Computed values

Crystal  Space group  Method  Remark  B_0 [GPa]
MgBeMn2Te4  R3m  MACE-MPA-0 (machine-learned potential)  not the ground state  39
LuTiTaO6  P-31c  DFT-PBEsol  -  173